Compound  Space group  Case  Theory  Result
triclinic CsAlAs$_{2}$SeS$_{4}$  P1, no. 1  temperature: 300, carriers: electrons, doping: 19  DFT-r2SCAN  n-type power factor anisotropy at 300 K (AMSET, best-axis peak over worst-axis value at the same doping) 25.4; peak n-type ZT at 300 K with an assumed lattice thermal conductivity 0.19; electron deformation potential 1.2 eV; AMSET input high-frequency relative permittivity 4.7; static dielectric constant used in AMSET 7.1; ħω_po 22 meV
Y2Ni2O7  Fd-3m  temperature: 300, carriers: electrons, doping: 19  r2SCAN+U  n-type power factor anisotropy at 300 K (AMSET, best-axis peak over worst-axis value at the same doping) 1.0; peak n-type ZT at 300 K with an assumed lattice thermal conductivity 0.57; electron deformation potential 1.7 eV; AMSET input high-frequency relative permittivity 10.5; static dielectric constant used in AMSET 19.3